Simulation summary

Calculations on Cs$_2$Na$_2$Mg$_4$As$_3$P [I4mm] with DFT (PBEsol) (remark: doubtful) yield an ε$_∞$ (isotropic average) of 7.364 and a mean long-wavelength refractive index of 2.714.
With DFT-LDA, we obtain for Cs6OTe2 [P-3m1] an ε$_∞$ (isotropic average) of 4.679, a mean long-wavelength refractive index of 2.163 and a birefringence n$_∥$ − n$_⊥$ relative to the optic axis of 0.021.
Calculations on Ba$_3$SrH$_4$N$_4$ [Imm2] with r2SCAN meta-GGA yield an ε$_∞$ (isotropic average) of 4.229 and a mean long-wavelength refractive index of 2.056.
Calculations on ordered Rb0.5K2.5P [P3m1] with AK13 yield an ε$_∞$ (isotropic average) of 3.865 and a mean long-wavelength refractive index of 1.966.